Computed values

Compound	Space group	System	Theory	Remark	Result
β-Si$_3$N$_4$	P6$_3$/m	interstitial P, in the energetically most favorable arrangement on its migration route	GGA-PBEsol	a rival form or path lies close; not checked against measurements	minimum principal component of the elastic dipole tensor, charge state +1, Fermi level at the valence band maximum (positive for expansion) 2.1 eV; elastic dipole tensor, middle principal component, q = +1, E$_F$ at VBM, positive if the defect expands the lattice 3.9 eV; P$_{max}$(q = +1, E$_F$ = E$_{VBM}$), largest eigenvalue of the elastic dipole tensor (positive = expansion) 13.1 eV
a-InGaZnO$_4$	-	In atom (neighbours O at 2.12, 2.13, 2.13, 2.16, 2.28 and 2.35 Å; nearest metal Zn at 2.95 Å; 5.66 Å from the defect) at an O vacancy holding one H (charge 0; as H on metal; the missing O was bonded to 1 Ga and 2 Zn; nearest metals Ga at 1.7 Å, Zn at 2.1 Å, In at 2.6 Å, Zn at 3.0 Å and Zn at 3.4 Å)	HSE06 on r²SCAN geometries	not checked against measurements; a learned potential made the glass; this method's Ga and In couplings were 30 to 70% too small in two measured radicals; the isotropic part lacks core polarization; this form is never the stable one in HSE06	¹¹⁵In isotropic hyperfine coupling constant 55.1 MHz; ¹¹⁵In A-tensor principal value (smallest by absolute value) 54.0 MHz; second-strongest principal hyperfine coupling to the indium-115 nucleus 54.7 MHz; ¹¹⁵In hyperfine interaction along the principal axis of strongest coupling 56.6 MHz
bare IrO2(110)	-	etch step Cl2(g) → 2 Cl (each on 1 Ir) (Cl2 breaking its Cl-Cl bond), 1.20 nm² cell	r²SCAN+rVV10	the saddle may be that of another motion	Cl···Cl separation in the transition state, a bond that is broken 2.20 angstrom; lower-bound estimate of the imaginary harmonic frequency at the transition state 31 cm⁻¹
dissociative electron attachment to gas-phase HOCH$_2$CH$_2$OH forming OH⁻ and CH$_2$CH$_2$OH	-	parent molecule: ethylene glycol	ωB97M-V//ωB97X-D3(BJ)	not checked against measurements	0 K thermochemical threshold energy 2.34 eV
GaSb	F$\bar{4}$3m	substitutional Ti solute on the Ga site at a coherent (111) twin boundary, rotation-type twin, total supercell charge +1	r2SCAN meta-GGA	not checked against measurements	dopant segregation energy at the site closest to the fault plane, taken from the side of the polar fault with the lower dopant energy, negative values meaning segregation is favored -0.081 eV
monoclinic ZrO$_2$	P2$_1$/c	F–H complex ($\mathrm{F_{O}}$–$\mathrm{H_{i}}$), charge +1, spin 1/2, on the O site with 3 Zr at a mean 2.09 Å, about C1 symmetry, nucleus: Zr with 7 O at 2.08 to 2.25 Å, 3.25 Å from the atom with the most spin	DD-PBE0 on HSE06 geometries	not checked against measurements; this charge is never the stable one	C$_Q$(⁹¹Zr) -14.9 MHz
Si–Si bond breaking by HF attack on Si(SiH$_3$)$_2$(OH)-SiH$_3$ in water (cluster model for Si)	-	2 extra explicit H2O, [etchant] = 1 M, associative alternative to the lowest pathway found	ωB97M-V/SMD//B3LYP-D4	this method missed its lab check	Gibbs free energy barrier at 25 °C (largest rise from the reactants or any preceding minimum) 110.8 kJ/mol
the reaction H2* + F* → HF* + H* on Mo(110) precovered with 8.0 O per nm²	-	1.12 nm² cell	r²SCAN+rVV10//rev-vdW-DF2	the same calculation in rev-vdW-DF2 missed its lab check on clean surfaces' barriers; it binds differently on the clean surface; the clean surface's value is doubtful	transition-state destabilisation relative to the clean surface, both energies referenced to the gas (positive = less stable) 0.66 eV
aqueous cleavage of the Si-N bond of Si(SiH3)(NH2)2-NHSiH3 (a cluster model of silicon-rich nitride) by acid hydrolysis with H3O⁺	-	3 extra explicit H2O, [etchant] = 1 M, associative alternative to the lowest pathway found	LC-ωPBE-D3(BJ)/SMD//B3LYP-D4	this method missed its lab check; ωB97M-V's Si-N barriers are far below those from measured etch rates	Gibbs free energy barrier at 25 °C (largest rise from the reactants or any preceding minimum) 69.7 kJ/mol
m-phase Hf$_{0.5}$Zr$_{0.5}$O$_2$ (P21/c), uncompensated V_O site fraction 1.56%	-	fully relaxed, single Hf$_{16}$Zr$_{16}$O$_{63}$ SQS	DFT-LDA	not checked against measurements	calculated band gap (counting any defect levels) 1.26 eV
C$_2$H$_2$* → 2 CH* on CHC-precovered Rh(111) (3.0 CHC/nm²)	-	simulation cell of 1.01 nm² in the surface plane	RPBE//rev-vdW-DF2	not checked against measurements	ΔE$_{rxn}$ (species adsorbed separately) -0.59 eV
WC	P$\bar{6}$m2	isolated 1.28 nm thick (0001) slab, 9 atomic planes, both outermost planes W, [11$\bar{2}$0] transport at 300 K, from projections onto atom-centered spheres	r2SCAN meta-GGA	-	ballistic conductance projected onto layer 1 from the top (W), normalised to the total 28.2 %; ballistic conductance projected onto layer 2 from the top (C), normalised to the total 3.1 %; ballistic conductance projected onto layer 3 from the top (W), normalised to the total 11.8 %; ballistic conductance projected onto layer 4 from the top (C), normalised to the total 1.2 %; ballistic conductance projected onto layer 5 from the top (W), normalised to the total 11.3 %
SiHN(CH$_3$)$_2$* → N(CH$_3$)$_2$* + SiH* on Si-terminated Mo$_5$Si$_3$(110)	-	-	r²SCAN+rVV10//rev-vdW-DF2	not checked against measurements	ΔE$_{rxn}$ (species adsorbed separately) -0.28 eV
CH$_3$-terminated amorphous SiO$_2$ (4.1 Si-CH$_3$ nm⁻²)	-	surface Si atom (bonded to 2 O and C, and to Cl of the adsorbate; 1.9 Å below the adsorbate-free surface's top heavy atom) beside reacted atomic Cl (bonded to the surface, from which CH3 came loose), adsorbed at a surface density of 0.69 × 10¹⁴ per cm²	r²SCAN ΔSCF on r²SCAN+rVV10 geometries	its lab check passed, but had no case like this; one small patch, and a learned potential made the glass; other products may be lower	Si 2p3/2 XPS binding energy referred to the vacuum level of the surface before adsorption and calibrated to a single measured peak 107.56 eV; ΔE$_B$(Si 2p3/2) relative to the substrate line -0.53 eV; initial-state Si 2p3/2 chemical shift referenced to the substrate signal -0.31 eV; final-state term of ΔE$_B$(Si 2p3/2) relative to the substrate peak -0.22 eV
amorphous In-Ga-Zn oxide (In:Ga:Zn = 3:1:2)	-	O atom (bonded to 1 In, 1 Ga and 2 Zn; 3.90 Å from the defect) at an O vacancy holding one H (charge +1; as H on metal; the missing O was bonded to 2 In, 1 Ga and 1 Zn; nearest metals Zn at 1.8 Å, In at 2.0 Å, In at 2.1 Å, Ga at 2.8 Å and Ga at 3.5 Å)	HSE06 on r²SCAN geometries	such values missed their lab check; a learned potential made the glass	¹⁷O QCC (C_Q) -2.61 MHz
CH$_3$CHNCH$_3$ on Al/Rh-terminated RhAl(110)	-	-	optB88-vdW//rev-vdW-DF2	the same calculation in rev-vdW-DF2 missed its lab check on binding energies	harmonic ΔG$_{ads}$ at 200 °C, 10 Pa 0.26 eV; harmonic ΔG$_{ads}$ at 300 °C, 10 Pa 0.54 eV; harmonic ΔG$_{ads}$ at 400 °C, 10 Pa 0.83 eV
Cu(110) + 1.4 N/nm² (adsorbed on the bare surface)	-	removal of one surface atom as Cu(g), lateral cell area of 0.72 nm²	r²SCAN+rVV10	not checked against measurements; an upper bound	energy of removal at the most favourable site found, using surface ligands where any are needed 4.61 eV
Lu3Pd2Ga9	Immm	r2SCAN structure, axes a < b < c	PBEsol + Boltzmann transport with a constant mean free path	the same calculation in r2SCAN missed its lab check; a component's sign depends on the scattering that is assumed	ordinary Hall coefficient R$_0$ at 295 K in a weak field parallel to a (negative for electron-like carriers) 2.00 ×10⁻¹⁰ m³/C; low-field Hall coefficient R$_0$ for H ∥ b at T = 295 K -4.63 ×10⁻¹⁰ m³/C; normal Hall coefficient at 295 K in a weak magnetic field parallel to c (negative for n-type conduction) 2.60 ×10⁻¹⁰ m³/C; directionally averaged low-field Hall coefficient R$_0$ at T = 295 K -0.009 ×10⁻¹⁰ m³/C
interstitial H in amorphous In-Ga-Zn-O with an In:Ga:Zn atomic ratio of 1:2:1	-	q = -1, H–Zn = 1.59 Å, H–Ga = 1.79 Å, nearest O at 2.53 Å from H	r2SCAN meta-GGA	a learned potential made the glass; this method's wavenumbers just missed their lab check	highest harmonic wavenumber of H 1749 cm⁻¹; Bader net charge on hydrogen -0.45 e
vapor-phase conversion of PtCl2(CO)2 and Si2H6 into PtHCl(CO)2 and SiH3SiH2Cl by exchange of ligands	-	-	PW6B95-D3(BJ) on a saddle from the learned potential OrbMol-v2	not checked against measurements; DFT didn't confirm this saddle	electronic energy of the singlet transition state relative to the separated reactants 86.1 kJ/mol
amorphous In-Ga-Zn-O (In:Ga:Zn = 1:3:2)	-	O atom (neighbours Ga at 1.90 Å (which has 5 O), Ga at 1.94 Å (4 O), Zn at 2.18 Å (4 O), In at 2.25 Å (5 O); 1.91 Å from the defect) at an O vacancy (charge +2; the missing O was bonded to 3 Ga; nearest metals Ga at 1.9 Å, Ga at 1.9 Å, Ga at 2.4 Å, Zn at 2.7 Å and Zn at 3.1 Å)	LAK ΔSCF on r²SCAN geometries	not checked against measurements; a learned potential made the glass; without the cell's charged background, about 0.2 eV higher per unit of positive charge	O 1s core-level binding energy shift relative to the O average in the defect-free film 0.76 eV
CO on Si-terminated hexagonal MoSi$_2$(10$\bar{1}$1)	-	-	optB88-vdW//rev-vdW-DF2	the same calculation in rev-vdW-DF2 missed its lab check	chemisorption or physisorption energy (negative if bound) -1.34 eV; E$_f$ [CH$_4$(g)/H$_2$O(g)/H$_2$(g) reference] 1.29 eV
OH-terminated amorphous TiO$_2$ (4.1 OH nm⁻²)	-	reaction O-H* + HfCp2Cl2 → O-Hf(C5H5)Cl2* + CpH (with further changes of bonds; HfCp2Cl2 = dichlorobis(cyclopentadienyl)hafnium), lateral cell area: 1.46 nm²	rev-vdW-DF2//r²SCAN+rVV10	r2SCAN+rVV10 missed its lab check on barriers; one patch of a glass that a learned potential made	ΔE‡ (from the adsorbed state) 0.72 eV; saddle-point energy relative to the isolated reactants -0.46 eV
model 2 of the SiO$_2$/Si(001) interface	-	Si dangling bond (backed by three Si, a model of the Pb1 centre) (charge -1; 0.9 Å into the Si from the interface; nearest its centre are Si at 0.0 Å, Si at 2.4 Å and Si at 2.4 Å) in a stack	PBEsol on HSE06 geometries	atoms' shifts narrowly missed their lab check; one small model of the interface	average initial-state Si 2p BE shift due to the defect for the 3 atoms in the higher-valued of 2 groups 3.9 Å from its center -0.33 eV